DFT results

* silicon(IV) oxide (SiO₂), recoiling Si atom, α-quartz structure, bonded to 4 O, 180-atom cell at 0 K, kicked along [-0.06 -0.94 1 0.29], 48° from pointing at a bonded neighbour, on a line that passes 1.2 Å from the O atom 1.1 Å ahead: r2SCAN molecular dynamics (remark: this method missed its lab check in oxides) minimum recoil energy to leave any persistent lattice defect 34.2 eV, TDE for Frenkel pair production (PKA or any other atom) 34.2 eV
* In dangling bond (backed by two P and one O) with Si in place of the In near the interface of Al2O3 on In-terminated InP(001), 0.4 Å into the InP from interface 1, the upper cation-terminated (001) face of InP against Al2O3: HSE06 hybrid DFT (remark: one site in one model) net spin magnetic moment in charge state +1 1 μ_B, length of the shortest bond formed by the Si atom, with O, charge state +1 1.653 angstrom, Q(Si) from IAO analysis, charge state +1 0.76 e, Hirshfeld spin population of the most spin-polarized atom, Si, charge state +1 0.52 μ_B
* F adsorbed on clean W(100), coverage 10.0 nm⁻², 0.80 nm² cell: r2SCAN+rVV10 (remark: r2SCAN+rVV10's magnetism here may be an artefact) total number of ruptured back bonds in the cell 0
* first transition state for wet HF cleavage of the Si-C bond in Si(OH)₃-CH₃, a low-k organosilicate cluster model, in water, 4 further explicit waters, etchant at 1 mol/L, associative path; at this point: Si-F forms and 2 H transfers: B3LYP-D4/C-PCM Si–C distance to the leaving group 1.868 angstrom, imag. freq. (abs. value) 504 1/cm, r(Si–F, forming) 1.827 angstrom, angle between the incoming and leaving groups at the reaction center 89 degrees
* W on Ga's site with added F near the interface of amorphous SiO₂ on amorphous InGaZnO₄ (model 2), 2.5 Å into the amorphous InGaZnO4 from interface 1: r2SCAN meta-GGA (remark: one site in one model; includes a wider rearrangement of the stack; a lower state of another sort isn't counted; not checked against measurements) fluorine binding energy with respect to interstitial F 7.0 Å into amorphous InGaZnO₄ (positive = bound), Fermi level at the valence-band maximum of amorphous InGaZnO₄ 1.02 eV
* bare Al(111) surface, ordered monolayer of the phosphonic acid C6H6F9O3P (R-PO(OH)2 → RPO3H* + ½ H2, R = 1H,1H,2H,2H-perfluorohexyl), 3.63 molecules per nm², 1 per cell: rev-vdW-DF2 (remark: not checked against measurements) Φ_bare 4.25 eV
* amorphous oxide with a metal composition of In:Ga:Zn = 10:1:1, O atom (bonded to 4 In at 2.11 to 2.46 Å), defect-free, quenched sample 7: HSE06 on r2SCAN geometries (remark: such values missed their lab check; a learned potential made the glass) ¹⁷O NMR quadrupolar coupling parameter C_Q 1.89 MHz
* gas-phase formation of Si(CH₃)₂(OCH₃)₂ and CH₄ from Si(CH₃)₃(OCH₃) and CH₃OH by protonolysis: PBE0-D3(BJ)//ωB97X-D3(BJ) (remark: the same calculation in ωB97M-V missed its lab check on activation energies) enthalpy of activation at 298 K (singlet pathway, from separated reactants) 156.6 kJ mol⁻¹
* low-density a-InGaZnO₄ (ρ = 5.24 g/cm³), O atom (neighbours In at 2.07 Å (which has 5 O), In at 2.13 Å (6 O), In at 2.15 Å (5 O)), defect-free, quenched sample 6, 1 eV broadening, energy scale calibrated to ZnO's measured peak: r2SCAN with half a core hole (remark: not checked against measurements; a learned potential made the glass) O K-edge absorption intensity at the top of peak 1 of 4 (as a cross section) 0.98 Mb, peak absorption cross section at the oxygen K edge (2nd peak out of 4) 0.87 Mb, O K-edge absorption cross section at the 3rd of 4 peaks 0.76 Mb, cross section at the 4th of 4 maxima in the O K-edge XANES 0.46 Mb
* C [Fd-3m], Mg on C's site next to N on C's site, in its lowest form at each charge: r2SCAN meta-GGA trap level E_t − E_v (-1/0) 1.74 eV, pressure coefficient of the (0/-1) transition level relative to the valence band maximum 1 meV/GPa, ∂(E_CBM − ε(0/-1))/∂P 4 meV/GPa
* Al₄AsSb₃ [P4̄3m], C interstitial, an ordered alloy: HSE06 hybrid DFT nearest-neighbor C-Al distance (charge state +1) 1.95 angstrom, nearest-neighbor C-Al distance (charge state 0) 1.92 angstrom, nearest-neighbor C-Al distance (charge state -1) 1.98 angstrom, nearest-neighbor C-Al distance (charge state -2) 1.94 angstrom
* clean Co(0001) surface, etch step CH3Cl(g) → CH3 (on 3 Co) + Cl (on 3 Co) (CH3Cl breaking its C-Cl bond), 0.84 nm² cell: rev-vdW-DF2//r2SCAN+rVV10 (remark: not checked against measurements; a higher saddle may lie on the way; the saddle covers only a later part of the step; the saddle covers only part of the step; the saddle may be that of another motion) reverse activation energy 0.27 eV
* amorphous In-Zn oxide (In:Zn = 5:1), In atom (neighbours O at 2.06, 2.10, 2.11, 2.15 and 2.22 Å; nearest metal In at 3.14 Å; 2.58 Å from the defect) at interstitial H (charge +1; as a hydroxyl; nearest metals In at 2.6 Å, In at 2.6 Å, In at 2.6 Å, In at 2.8 Å and In at 3.4 Å): HSE06 ΔSCF on r2SCAN geometries (remark: not checked against measurements; a learned potential made the glass; without the cell's charged background, about 0.2 eV higher per unit of positive charge) In 3d chemical shift in binding energy, referenced to the average of all In sites in the defect-free film -0.08 eV
* c-boron nitride, B on the N site, charge +4, C3v symmetry, atom: the defect's B, with 3 N and 3 B as neighbours: r2SCAN meta-GGA highest single-atom vibrational wavenumber with all other atoms frozen 705 1/cm, ν̃_E (intermediate-stiffness axis, all other atoms fixed) 702 1/cm, Einstein-oscillator wavenumber ν̃_E for one atom vibrating along its axis of smallest force constant in an otherwise rigid lattice 660 1/cm
* transition state of the gas-phase protolysis Mo((CH3)3CN)2(N(CH3)2)2 + N2H4 → Mo((CH3)3CN)2(N(CH3)2)(NH2NH) + HN(CH3)2, singlet path: ωB97X-D3(BJ) length of the developing hydrogen–nitrogen bond 1.26 angstrom, Mayer bond index for the forming H-N bond 0.48
* hydroxylated monoclinic-phase ZrO₂(1̄11) slab with 2.3 on-top OH, 2.3 bridging OH and 2.3 H₂O per nm², reaction O-H* + Sn(NMe2)4 → O-Sn(NMe2)3* + HNMe2 (first ligand exchange), 1.33 nm² cell: r2SCAN+rVV10 (remark: this method missed its lab check on barriers; a barrierless path may exist; a lower path may exist) activation energy with respect to the adsorbed reactant 0.07 eV, transition-state energy relative to the separated reactants -1.32 eV, E_b,rev referenced to the adsorbed products 0.10 eV
* beta-gallium sesquioxide, K at the Ga position, charge +2, spin 2, on the Ga site with 4 O at a mean 1.84 Å, about C1 symmetry, nucleus: O with 2 Ga at 1.85 to 1.87 Å and 1 K at 2.29 Å, 3.77 Å from the atom with the most spin: r2SCAN on HSE06 geometries (remark: a lower, rearranged state exists; the ground state is unsure) site spin magnetisation (Voronoi-cell integration) 0.613 electrons
* polar orthorhombic (Pca21) HfO2 with Er on 6.25% of the cation sites and compensating vacancies on 1.56% of the O sites, clamped to the polar phase's (001) plane at +2% biaxial strain, in its own lowest orientation, one quasi-random Hf30Er2O63 cell: r2SCAN+rVV10 effective coordination number of Er 6.3, average bond length of Er 2.258 angstrom, effective coordination number of Hf 6.6, average bond length of Hf 2.136 angstrom, effective coordination number of O 3.3, average bond length of O 2.140 angstrom
* t-HfO₂ (110) slab in vacuum (P42/nmc, 6 cation layers), indexed on a 3.6 × 3.6 × 5.2 Å cell, with 2 × (O added as a peroxide) on each face per 26 Å² cell: HSE06 on r2SCAN+rVV10 geometries (remark: not checked against measurements; it may have no barrier to the lower form; only metastable) surface energy γ (mean of both faces, relative to the crystal and free O2 at 0 K) 2.01 J m⁻², energy with respect to the bulk monoclinic (P21/c) phase and isolated O₂ at 0 K 699.2 meV per cation, vacuum-level difference ΔE_vac between the two sides (absolute value) 0.01 eV
* amorphous oxide of In and Ga in the atomic ratio 1:2, Ga atom (bonded to 4 O; to 5 O without the defect; 2.84 Å from the defect) at interstitial H (charge -1; as a hydroxyl; nearest metals Ga at 2.4 Å, In at 2.6 Å, Ga at 2.7 Å, Ga at 2.8 Å and Ga at 3.1 Å): HSE06 on r2SCAN geometries (remark: such values missed their lab check; a learned potential made the glass; metals trap two of the electrons, and in HSE06 such forms are almost never as stable as charge +1; includes a lasting rearrangement of the glass) C_Q (e²qQ/h) of ⁷¹Ga 23.5 MHz
* bare (110)-oriented NiAl surface, ordered monolayer of the phosphonic acid C7H9O3P (R-PO(OH)2 → RPO3H* + ½ H2, R = benzyl), 4.33 molecules per nm², 2 per cell: optB88-vdW on rev-vdW-DF2 geometries (remark: this kind of calculation missed its lab check; such changes were mostly too negative; noisy by about 0.05 eV) coating-induced work function change -1.65 eV
* aqueous cleavage of the Si-O bond of Si(OH)3-OAs(OH)2 (a cluster model of arsenic-doped oxide) by H3PO4 with H3O⁺, 3 further explicit waters, etchant at 1 mol/L, its parts already together, associative path: r2SCAN-D4/SMD//B3LYP-D4 (remark: this method missed its lab check; a structure keeps a stray imaginary mode) Gibbs free energy of the reactant complex relative to the separated reactants at 25 °C 5.8 kJ mol⁻¹
* amorphous oxide with a metal composition of In:Ga:Zn = 2:1:2, In atom (bonded to 5 O at 2.13 to 2.16 Å), defect-free, quenched sample 6: HSE06 on r2SCAN geometries (remark: such values missed their lab check, which had only other elements; a learned potential made the glass) C_Q (e²qQ/h) of ¹¹⁵In -195 MHz
* NbCl₅ on Si-terminated NbSi₂(101̄2) with 9.8 H atoms per nm² preadsorbed, 1.53 nm² cell: rev-vdW-DF2 (remark: this method missed its lab check on clean surfaces; the surface itself rearranges; the layer rearranges into a higher form than its reference, and a lower one may exist; it may split as it lands) coverage-induced change in adsorption energy from the clean surface (positive if weaker) 1.06 eV